formula & symmetry & case & method & remark & result \\
\hline
FeZn$_{3}$ & I4/mmm, No. 139 & - & HSE12s & - & net spin moment 0.66 Bohr magnetons per atom \\
full-Heusler Co$_{2}$FeSi & - & platinum replacing iron, with 12.5% platinum & PBEsol+DMFT & - & largest screened d-shell local moment in the paramagnetic phase 2.563 μB; largest unscreened (instantaneous) d-shell local moment 2.763 μB \\
YScZn$_{6}$ & P4/mmm, No. 123 & copper replacing zinc (next to 8 Zn), 1 out of 24 & PBEsol & - & substitution energy -0.04 eV \\
Pd3CuSe6 & R3 & Fe substituting for Pd (site 1 of 3), 1 in 12 & HSEsol & - & D(E) averaged from about 0.4 eV below to about 0.4 eV above E$_{F}$ 0.287 states/eV per atom \\
Cs$_{2}$TlMnCl$_{6}$(110) & Fm$\bar{3}$m, No. 225 & 7.5 Å thick film & HSE12s & - & maximum spin magnetic moment on a single atom 3.955 μB \\
Ti$_{4}$As$_{3}$ & I$\bar{4}$3d, No. 220 & neutral missing arsenic atom, 28-atom supercell, As-rich conditions & LDA & doubtful: it includes the strain energy of another functional's geometry & formation enthalpy 3.34 eV \\
Zn6S5Se & C2 & (100) surface, 5.7 Å film & HSE12 & - & calculated band gap 3.69 eV \\
In$_{8}$GaBi$_{2}$ & Immm, No. 71 & - & HSE06 & - & calculated band gap 0.00 eV \\
KAg$_{3}$ZrSe$_{4}$ & P$\bar{4}$3m, No. 215 & - & PBEsol & - & mean clamped-ion dielectric constant 5.542; static refractive index n(0) averaged over directions 2.354; double refraction (n$_{e}$ − n$_{o}$) 0.000 \\
BaSrTe2 & R3m & - & HSE06 & - & heat of formation -1.94 eV atom⁻¹ \\
Ba$_{2}$Bi$_{2}$O$_{5}$ & Pnma, No. 62 & - & r²SCAN & - & atomic volume 21.5 Å3/atom \\
Sr$_{2}$Au$_{2}$Sb & Immm, No. 71 & - & BLYP & - & D(E) averaged from about 0.2 eV below to about 0.2 eV above E$_{F}$ 0.385 states/eV per atom \\
Ag$_{2}$Cr$_{2}$SiS$_{6}$ & C2/m, No. 12 & - & WC & not the ground state; doubtful: it includes the strain energy of another functional's geometry & heat of formation -0.59 eV atom⁻¹ \\
LaRhPdGa$_{2}$ & P4/nmm, No. 129 & neutral missing rhodium atom, 30 atoms/cell & HSE06 & - & D(E) averaged from about 0.4 eV below to about 0.4 eV above E$_{F}$ 0.433 states/eV per atom \\
GeSSe & - & arsenic replacing selenium in a sheet, with 8.33% arsenic & PBEsol & - & D(E) averaged from about 0.4 eV below to about 0.4 eV above E$_{F}$ 0.219 states/eV per atom \\
LaPdRh3Hg & R3m & - & MACE-MPA-0 (machine-learned potential) & - & heat of formation -0.37 eV atom⁻¹ \\
HgZn2S3 & Fdd2 & - & BEEF-vdW & doubtful: it includes the strain energy of another functional's geometry & heat of formation -0.58 eV atom⁻¹ \\
IrRh$_{3}$ & Pm$\bar{3}$m, No. 221 & gold replacing rhodium, 1 out of 24 & PBEsol & - & substitution energy 0.87 eV \\
AlB$_{2}$(11$\bar{2}$0) & P6/mmm, No. 191 & 6.0 Å thick film & WC & - & work function 4.89 eV \\
IrIn$_{2}$ & Fm$\bar{3}$m, No. 225 & - & PET-MAD-S 1.6 (machine-learned potential) & - & atomic volume 21.6 Å3/atom \\
Sr$_{2}$In$_{2}$O$_{5}$ & C2/m, No. 12 & - & HSE06 & - & unit-cell parameter a 11.64 Å; lattice parameter b 4.100 Å; length of lattice vector c 6.703 Å; mass density 6.072 g/cm3; mean nearest-neighbour distance 2.218 Å; angle β between the conventional lattice vectors a and c 124.0 degrees \\
La$_{4}$MgIn$_{3}$ & R$\bar{3}$m, No. 166 & - & vdW-DF-cx & doubtful: it includes the strain energy of another functional's geometry & heat of formation -0.43 eV atom⁻¹ \\
CaMo$_{6}$S$_{8}$ & R$\bar{3}$, No. 148 & tellurium replacing sulfur (next to 1 Ca and 3 Mo), 1 out of 16 & LDA & doubtful: the average over energy may be far from the value at the Fermi level itself, and can even change the other way & D(E) averaged from about 0.4 eV below to about 0.4 eV above E$_{F}$ 0.487 states/eV per atom \\
FeCo3Ni8 & P-31m & (10-10) surface, 7.4 Å film & PBEsol & - & mean nearest-neighbour distance 2.375 Å; vertical distance between the film's topmost and bottommost nuclei 6.009 Å; minimum distance between any two atoms 2.333 Å \\
In$_{7}$NP$_{6}$ & Imm2, No. 44 & neutral missing indium atom (site 4 of 4), 28-atom host supercell, chemical potentials taken from the elemental phases & PBEsol+D3(BJ) & doubtful: it includes the strain energy of another functional's geometry & formation enthalpy 4.30 eV \\
TaW$_{3}$Se$_{6}$Te$_{2}$ & P$\bar{6}$m2, No. 187 & neutral missing tellurium atom, 36-atom host supercell, chemical potentials taken from the elemental phases & PET-OMAD-S (machine-learned potential) & doubtful: it includes the strain energy of another functional's geometry & formation enthalpy 2.52 eV \\
Ti4Pt3 & R-3 & neutral H interstitial, 28-atom cell, Ti-rich & optPBE-vdW & doubtful: it includes the strain energy of another functional's geometry & formation enthalpy 0.39 eV \\
InGaPSb & P3m1, No. 156 & silicon replacing phosphorus, 1 out of 9 & r2SCAN+rVV10 & - & substitution energy 1.38 eV \\
Cs2PdH4 & I4/mmm & - & HSE06 & - & heat of formation -0.36 eV atom⁻¹ \\
ZrCo$_{2}$P$_{2}$ & P$\bar{3}$m1, No. 164 & - & SevenNet-l3i5 (machine-learned potential) & without LO-TO splitting & highest phonon wavenumber at q = 0 (without LO–TO splitting) 386 1/cm \\
HfZr$_{2}$VTe$_{8}$ & P2/m, No. 10 & - & r2SCAN+D3(BJ) & - & unit-cell parameter a 6.815 Å; lattice parameter b 3.906 Å; length of lattice vector c 13.24 Å \\
Co$_{3}$CuAl$_{2}$ & P3m1, No. 156 & - & PBEsol+DMFT & - & largest screened d-shell local moment in the paramagnetic phase 0.569 μB; largest unscreened (instantaneous) d-shell local moment 1.522 μB; mass enhancement m*/m 1.849 \\